Compound	System	Method	Remark	Substitution energy (Sb taken from gaseous SbH3 minus 3/2 H2, Ti returned to solid Ti) [eV]	Segregation energy (from the like site 4.7 Å deep, negative if this site is favored) [eV]
Sb_Ti defect 1.8 Å beneath the Si-terminated (111) surface of C54-TiSi$_2$	antimony atom shifts off its nominal site on relaxing, crystal axes a < b < c	RPBE on rescaled rev-vdW-DF2 geometries	the same calculation in rev-vdW-DF2 missed its lab check on pure metals; the clean surface is partly reconstructed	1.74	-2.20